First-principles data

CoNi₂Si₆ in P3̄m1 was studied in PBE (remark: doubtful: it includes the strain energy of another functional's geometry), where its formation enthalpy equals -0.39 eV atom⁻¹. Cs₄GaNbBr₁₂ in R3̄m was studied in SevenNet-l3i5 (machine-learned potential), where its formation enthalpy equals -1.40 eV atom⁻¹. Ga₄N₃Bi in P4̄m2 was studied in SevenNet-l3i5 (machine-learned potential), where its formation enthalpy equals -0.13 eV atom⁻¹. Within PBE+D3(BJ), ordered WSe₁.₂₅Te₀.₇₅ in Cm is found to have a formation enthalpy of -0.36 eV atom⁻¹. AuFeSe₂ in R3m was studied in revPBE, where its formation enthalpy equals 0.02 eV atom⁻¹. Within LDA, Fe₂CoNi in Cmcm (remark: doubtful: it includes the strain energy of another functional's geometry) is found to have a formation enthalpy of 0.05 eV atom⁻¹. Within PBEsol, ordered Cd₀.₂₅Hg₀.₂₅Zn₀.₅S in P3m1 is found to have a formation enthalpy of -0.59 eV atom⁻¹. hexagonal ReB₂ was studied in r²SCAN+rVV10 (remark: doubtful: it includes the strain energy of another functional's geometry), where its formation enthalpy equals -0.44 eV atom⁻¹.